Computed values

Crystal; Space group; Case; Method; Remark; Result
SrRh2P2; I4/mmm; same cell size and shape as BaRh2P2; PBE; -; "density of states N(E) averaged over approximately EF ± 0.2 eV 0.644 states/eV per atom; directionally averaged bare plasma frequency 4.155 eV; in-plane Drude plasma frequency 4.221 eV; Drude plasma frequency for light polarized along c 4.021 eV; mean ρ0 × λ over crystal directions 14.22 10⁻¹⁶ Ω m²; in-plane ρ0 × λ (⊥ c) 13.34 10⁻¹⁶ Ω m²"
Sn3Se4Te2; P-3m1; (0001) plane strained biaxially by +2%, remaining dimensions unchanged; r2SCAN; doubtful: the k-mesh, or the interpolation on it, may be too coarse; density of states N(E) averaged over approximately EF ± 0.2 eV 0.186 states/eV per atom
Pt3SSe5; P3m1; biaxially strained by -1.5% in the (0001) plane; r²SCAN+rVV10; -; density of states N(E) averaged over approximately EF ± 0.2 eV 0.162 states/eV per atom
CoIr3Ge2Si2; P4mm; -; PBEsol; -; "density of states N(E) averaged over approximately EF ± 0.2 eV 0.818 states/eV per atom; spin polarization near the Fermi level -24.05 %; maximum site-projected spin moment 0.644 Bohr magnetons"
SrCuHfO4; I4mm; at 10 GPa; PBE; -; density of states N(E) averaged over approximately EF ± 0.2 eV 0.090 states/eV per atom
NbWMoSi6; Imm2; at 8 GPa; MS2; -; density of states N(E) averaged over approximately EF ± 0.2 eV 0.236 states/eV per atom
Si3C2Ge; P3m1; -; PBEsol; -; density of states N(E) averaged over approximately EF ± 0.2 eV 0.248 states/eV per atom
SiSn; Pm-3m; -; revTPSS; -; "density of states N(E) averaged over approximately EF ± 0.2 eV 0.544 states/eV per atom; ⟨vF⟩ 14.00 10⁵ m/s"
IrPtS2Te2; Cm; -; LDA; -; density of states N(E) averaged over approximately EF ± 0.2 eV 0.279 states/eV per atom
Mn3CoSi4; R3; ε = -3% along [0001], all other strain components zero; PBE; -; "density of states N(E) averaged over approximately EF ± 0.2 eV 0.612 states/eV per atom; spin polarization near the Fermi level -15.26 %; maximum site-projected spin moment 0.617 Bohr magnetons; uniaxial stress (+ tensile, − compressive) -12.81 GPa"
ZrHfN2; P4/mmm; same cell size and shape as ZrTiN2; LDA; -; "density of states N(E) averaged over approximately EF ± 0.2 eV 0.273 states/eV per atom; ⟨vF⟩ 11.18 10⁵ m/s"
CoNiGeSi; Pmc21; uniaxial strain ε = -3% along [100]; LDA; -; "density of states N(E) averaged over approximately EF ± 0.2 eV 0.359 states/eV per atom; strain energy 2.215 meV per atom; uniaxial stress (+ tensile, − compressive) -1.764 GPa"
Re3B; Cmcm; -; SCAN; -; density of states N(E) averaged over approximately EF ± 0.2 eV 0.516 states/eV per atom
MnFe3; P4/mmm; -1% biaxial strain in the (110) plane; RPBE; -; "density of states N(E) averaged over approximately EF ± 0.2 eV 1.087 states/eV per atom; ⟨vF⟩ 2.705 10⁵ m/s; spin polarization near the Fermi level 48.77 %; maximum site-projected spin moment 2.191 Bohr magnetons; strain energy 1.567 meV per atom; average of the two in-plane principal stresses (tension taken as positive) -2.094 GPa"
NaSn2As2; R-3m; (0001) plane strained biaxially by +1.5%, remaining dimensions unchanged; PBEsol; -; "density of states N(E) averaged over approximately EF ± 0.2 eV 0.345 states/eV per atom; strain energy 4.020 meV per atom; average of the two in-plane principal stresses (tension taken as positive) 1.636 GPa"
Ag2BiPO6; R3; ε = +2.4% along [0001], all other strain components zero; LDA; doubtful; density of states N(E) averaged over approximately EF ± 0.2 eV 0.188 states/eV per atom